G0W0@ωB97X-D3(BJ)//ωB97X-D3(BJ) run on gaseous MoCp(NH2), name: amido(cyclopentadienyl)molybdenum (remark: not checked against measurements) finished: binding energy of occupied level 1, counted from the highest, with levels of like energy grouped = 5.9 eV, binding energy of occupied level 2, counted from the highest, with levels of like energy grouped = 6.7 eV, binding energy of occupied level 3, counted from the highest, with levels of like energy grouped = 6.8 eV, binding energy of occupied level 4, counted from the highest, with levels of like energy grouped = 7.0 eV, binding energy of occupied level 5, counted from the highest, with levels of like energy grouped = 8.9 eV, binding energy of occupied level 6, counted from the highest, with levels of like energy grouped = 9.3 eV
G0W0@ωB97X-D3(BJ)//ωB97X-D3(BJ) run on gaseous TiCl3(hfac), name: trichloro(hexafluoroacetylacetonato)titanium (remark: not checked against measurements) finished: binding energy of occupied level 1, counted from the highest, with levels of like energy grouped = 10.8 eV, binding energy of occupied level 2, counted from the highest, with levels of like energy grouped = 11.4 eV, binding energy of occupied level 3, counted from the highest, with levels of like energy grouped = 11.8 eV, binding energy of occupied level 4, counted from the highest, with levels of like energy grouped = 12.1 eV, binding energy of occupied level 5, counted from the highest, with levels of like energy grouped = 12.3 eV, binding energy of occupied level 6, counted from the highest, with levels of like energy grouped = 12.8 eV
G0W0@ωB97X-D3(BJ)//ωB97X-D3(BJ) run on gaseous Ta(OEt)4, name: tetraethoxotantalum (remark: not checked against measurements) finished: binding energy of occupied level 1, counted from the highest, with levels of like energy grouped = 6.2 eV, binding energy of occupied level 2, counted from the highest, with levels of like energy grouped = 9.7 eV, binding energy of occupied level 3, counted from the highest, with levels of like energy grouped = 10.2 eV, binding energy of occupied level 4, counted from the highest, with levels of like energy grouped = 10.4 eV, binding energy of occupied level 5, counted from the highest, with levels of like energy grouped = 11.0 eV, binding energy of occupied level 6, counted from the highest, with levels of like energy grouped = 11.4 eV
G0W0@ωB97X-D3(BJ)//ωB97X-D3(BJ) run on gaseous PtCp2, name: bis(cyclopentadienyl)platinum (remark: not checked against measurements) finished: binding energy of occupied level 1, counted from the highest, with levels of like energy grouped = 6.7 eV, binding energy of occupied level 2, counted from the highest, with levels of like energy grouped = 8.3 eV, binding energy of occupied level 3, counted from the highest, with levels of like energy grouped = 8.6 eV, binding energy of occupied level 4, counted from the highest, with levels of like energy grouped = 8.7 eV, binding energy of occupied level 5, counted from the highest, with levels of like energy grouped = 9.2 eV, binding energy of occupied level 6, counted from the highest, with levels of like energy grouped = 10.5 eV
G0W0@ωB97X-D3(BJ)//ωB97X-D3(BJ) run on gaseous hmds, name: bis(trimethylsilyl)aminyl radical (remark: not checked against measurements) finished: binding energy of occupied level 1, counted from the highest, with levels of like energy grouped = 9.1 eV, binding energy of occupied level 2, counted from the highest, with levels of like energy grouped = 9.5 eV, binding energy of occupied level 3, counted from the highest, with levels of like energy grouped = 9.9 eV, binding energy of occupied level 4, counted from the highest, with levels of like energy grouped = 10.8 eV, binding energy of occupied level 5, counted from the highest, with levels of like energy grouped = 11.1 eV, binding energy of occupied level 6, counted from the highest, with levels of like energy grouped = 11.6 eV
G0W0@ωB97X-D3(BJ)//ωB97X-D3(BJ) run on gaseous SiEtF2, name: ethyldifluorosilicon (remark: not checked against measurements) finished: binding energy of occupied level 1, counted from the highest, with levels of like energy grouped = 9.0 eV, binding energy of occupied level 2, counted from the highest, with levels of like energy grouped = 12.1 eV, binding energy of occupied level 3, counted from the highest, with levels of like energy grouped = 12.7 eV, binding energy of occupied level 4, counted from the highest, with levels of like energy grouped = 13.3 eV, binding energy of occupied level 5, counted from the highest, with levels of like energy grouped = 13.8 eV, binding energy of occupied level 6, counted from the highest, with levels of like energy grouped = 15.1 eV
G0W0@ωB97X-D3(BJ)//ωB97X-D3(BJ) run on gaseous PtF6, name: platinum hexafluoride (remark: not checked against measurements) finished: binding energy of occupied level 1, counted from the highest, with levels of like energy grouped = 13.6 eV, binding energy of occupied level 2, counted from the highest, with levels of like energy grouped = 14.1 eV, binding energy of occupied level 3, counted from the highest, with levels of like energy grouped = 14.7 eV, binding energy of occupied level 4, counted from the highest, with levels of like energy grouped = 15.0 eV, binding energy of occupied level 5, counted from the highest, with levels of like energy grouped = 15.3 eV, binding energy of occupied level 6, counted from the highest, with levels of like energy grouped = 15.5 eV
G0W0@ωB97X-D3(BJ)//ωB97X-D3(BJ) run on gaseous ReS, name: rhenium monosulfide (remark: not checked against measurements; a ground state's spin is unsure) finished: binding energy of occupied level 1, counted from the highest, with levels of like energy grouped = 7.9 eV, binding energy of occupied level 2, counted from the highest, with levels of like energy grouped = 9.5 eV, binding energy of occupied level 3, counted from the highest, with levels of like energy grouped = 10.0 eV, binding energy of occupied level 4, counted from the highest, with levels of like energy grouped = 10.4 eV, binding energy of occupied level 5, counted from the highest, with levels of like energy grouped = 10.8 eV, binding energy of occupied level 6, counted from the highest, with levels of like energy grouped = 11.3 eV
G0W0@ωB97X-D3(BJ)//ωB97X-D3(BJ) run on gaseous GaMe(NHMe), name: methyl(methylamido)gallium (remark: not checked against measurements) finished: binding energy of occupied level 1, counted from the highest, with levels of like energy grouped = 7.5 eV, binding energy of occupied level 2, counted from the highest, with levels of like energy grouped = 8.8 eV, binding energy of occupied level 3, counted from the highest, with levels of like energy grouped = 10.5 eV, binding energy of occupied level 4, counted from the highest, with levels of like energy grouped = 11.1 eV, binding energy of occupied level 5, counted from the highest, with levels of like energy grouped = 13.0 eV, binding energy of occupied level 6, counted from the highest, with levels of like energy grouped = 13.3 eV